1. Al2 N6 Sc3 Y1 [P2/m, no. 10], neutral missing Sc atom (v_Sc) (site 2 of 2), 24-atom host supercell: DFT (PBEsol) theoretical largest energy gap near the Fermi level 0.663 eV, theoretical HOMO-LUMO gap 0.000 eV
2. Mg2SiO4 (magnesium orthosilicate) [P-3m1, no. 164], Mg-site Cu (Cu_Mg) (site 2 of 2), substitution level 1/12: r²SCAN+rVV10 (remark: doubtful) theoretical largest energy gap near the Fermi level 2.873 eV; vs measured: undoped Mg2SiO4 (forsterite, Pnma): band gap = 7.8 eV
3. LT-TiPtGe, Pt-site Lu (Lu_Pt), with 12.5% lutetium: HSE06 hybrid DFT (remark: doubtful: the cells may differ in a second way, such as a distortion that only some of them made, so their differences needn't come from the stated change) theoretical largest energy gap near the Fermi level 0.420 eV, theoretical HOMO-LUMO gap 0.420 eV, maximum local spin moment 1.249 μB
4. ordered BiSbS1.5Te1.5 [C2/m, no. 12], neutral missing Te atom (v_Te) (6-fold site), 30-atom host supercell: HSE06+D3(BJ) theoretical largest energy gap near the Fermi level 0.321 eV, theoretical HOMO-LUMO gap 0.000 eV
5. B2 Ga2 In1 P5 [R3m, no. 160], P-site As (As_P) (site 5 of 5), substitution level 1/15: HSE06 hybrid DFT theoretical largest energy gap near the Fermi level 0.568 eV, theoretical HOMO-LUMO gap 0.568 eV
6. ordered Ga0.2Al0.8As0.4Sb0.6 [R3m, no. 160], Sb-site Se (Se_Sb) (next to 3 Al and 1 Ga), substitution level 1/12: BEEF-vdW theoretical largest energy gap near the Fermi level 0.471 eV, theoretical HOMO-LUMO gap 0.000 eV
7. ordered In0.625Ga0.375Te0.125Se0.875 [Pm, no. 6]: r2SCAN meta-GGA theoretical largest energy gap near the Fermi level 0.912 eV, theoretical HOMO-LUMO gap 0.912 eV
8. C2 Ca1 Co1 O6 [R-3, no. 148]: r²SCAN+rVV10 theoretical largest energy gap near the Fermi level 1.631 eV, theoretical HOMO-LUMO gap 1.631 eV
9. rhombohedral aluminium carbide [R-3m, no. 166]: HSE06 hybrid DFT theoretical largest energy gap near the Fermi level 2.155 eV, theoretical HOMO-LUMO gap 2.155 eV; vs measured: band gap = 3.0 eV (approximate value)
10. Al1 Fe1 La2 O6 [C2/m, no. 12], Fe-site Mn (Mn_Fe), substitution level 1/4: HSE06 hybrid DFT (remark: not the ground state) theoretical largest energy gap near the Fermi level 2.602 eV, theoretical HOMO-LUMO gap 2.602 eV, net magnetic moment of the simulation cell (spin only) 19 μB, maximum local spin moment 4.152 μB
11. Al2 Ga5 N5 P2 [P1, no. 1]: HSE06 hybrid DFT theoretical largest energy gap near the Fermi level 0.955 eV, theoretical HOMO-LUMO gap 0.955 eV
12. O9 Te4 [R-3, no. 148]: LAK theoretical largest energy gap near the Fermi level 3.013 eV, theoretical HOMO-LUMO gap 3.013 eV